tetragonal SrTiO3(001) exposing a bare SrO surface plane, etch step SF6(g) → 2 F (each on 2 Sr) + SF4 (on 1 Sr), where the SF4 is held only through its F, with no bond from its S to the surface (SF6 breaking its S-F bond), cell area 1.21 nm² | r2SCAN+rVV10 | transition-state Bader charge of the reacting Sr atom 1.64 e | transition-state Bader charge of the reacting O atom -1.31 e | transition-state Bader charge of the reacting S atom 3.18 e | transition-state Bader charge of the reacting F atom -0.58 e